HSE06 on r2SCAN geometries run on low-density a-InGaZnO4 (ρ = 5.53 g/cm³), O atom (bonded to 2 Ga; 3.32 Å from the defect) at interstitial H (charge -1; as a hydroxyl; nearest metals Zn at 2.4 Å, Zn at 2.6 Å, In at 2.8 Å, Zn at 3.2 Å and In at 3.3 Å) (remark: such values missed their lab check; a learned potential made the glass; metals trap two of the electrons, and in HSE06 such forms are almost never as stable as charge +1; the sign means little, as η is near 1) finished: electric quadrupole coupling constant C_Q of the O-17 nucleus = 5.23 MHz